Calculated properties

When MgNiPt3O8 [R-3m] is calculated with r2SCAN+U, the shear modulus is 56 GPa and the Young's modulus (Y) is 141 GPa.
We ran the study of a defect (r2SCAN, against HSE06's band edges, with one trapped carrier's self-interaction removed) on the Na interstitial (Na_i) in Y2MgSiO6 [P2_1/c] and found that its defect formation energy at mid-gap under the most favorable growth conditions is 4.69 eV and its formation energy of interstitial Na at mid-gap, referenced to elemental Na is 4.21 eV.
We ran optB86b-vdW on InNbF8 [P-1] and found that its formation energy is -2.94 eV/atom.
We ran band alignment in G0W0 (on r2SCAN's bands) on the (11-1) Cs2HfI4Br2 surface [C2/m] (against: water) (remark: about 0.4 eV more on a face of like energy) and found that its hole driving force for water oxidation (G0W0, pH 7) is 1.85 eV.
When the (151) TiMoB3 surface [Cmcm] is calculated with DFT (r2SCAN), the surface energy σ is 3.03 J m⁻².
We ran r2SCAN+U on Ag3NiF6 [P21/c] and found that its calculated density is 6.16 g/cm^3 and its energy relative to competing phases is 12 meV/atom.
When the (210) CuAu-ordered GaAlAs2 surface is calculated with DFT (r2SCAN), the surface energy σ is 0.99 J m⁻².
We ran DFT (r2SCAN) on NaBaCoWO6 [F-43m] (nonmagnetic calculation) and found that its atomic volume is 11.5 Å³ per atom.
We ran HSEsol on HgZn15Ge15Sb32Po [P-4] and found that its theoretical energy gap is 0.16 eV.
We ran hybrid DFT (HSE06) on ZnGa(PO4)F2 [Pna21] and found that its formation energy is -2.28 eV/atom.
When V6CN [C2/c] is calculated with DFT (r2SCAN), the magnetic moment is 0.00 μB/atom.
When NiHg3 [P-3m1] is calculated with DFT (r2SCAN), the calculated density is 12.70 g/cm^3, the energy relative to competing phases is 127 meV/atom, the cohesive energy per atom is 1.39 eV/atom and the electronic density of states at the Fermi level N(E_F) is 0.37 per eV per atom.
When Th2Pd6B [Fm-3m] is calculated with DFT (r2SCAN), the calculated density is 11.73 g/cm^3, the energy relative to competing phases is 155 meV/atom, the cohesive energy per atom is 5.45 eV/atom and the electronic density of states at the Fermi level N(E_F) is 0.37 per eV per atom.
When the (211) inverse perovskite Sr3SnO surface is calculated with r2SCAN+rVV10, the surface energy σ is 0.92 J m⁻².
We ran DFT (r2SCAN) on BaPaTaO6 [Pna2_1] and found that its static k value is 24.9.
When Na2TiTaAl4 [P4/mmm] is calculated with DFT (r2SCAN), the formation energy is -0.06 eV/atom.
When Pd5AuSn2 [Pbam] is calculated with DFT (r2SCAN), the magnetic moment is 0.00 μB/atom.
We ran DFT (r2SCAN) on the (201) surface of Zn2PdO4 [Cmmm] and found that its E_vac − E_VBM is 5.75 eV.
When Mg3Ni20As6 [Fm-3m] is calculated with DFT (r2SCAN), the formation energy is -0.17 eV/atom.
When the (11-22) BiAlTe2 surface [P-3m1] is calculated with r2SCAN+rVV10 (remark: perhaps lowered by a distortion), the surface energy σ is 0.23 J m⁻².
We ran DFT (r2SCAN) on the (0001) LaPt2Al surface [P6_3/mmc] and found that its surface energy σ is 1.29 J m⁻².
We ran DFT (r2SCAN) on the (0001) alpha-tristrontium phosphate surface [R-3m] (against: SiC) and found that its depth of the valence band maximum below the vacuum level in semilocal DFT is 4.57 eV and its semilocal electron affinity χ = E_vac − E_C is -1.85 eV.
We ran DFT (r2SCAN) on NiIr3Zn4 [Im-3m] and found that its theoretical energy gap is 0.00 eV.
When Hf5Ru8In5 [I4/m] is calculated with DFT (r2SCAN), the K_0 is 151 GPa.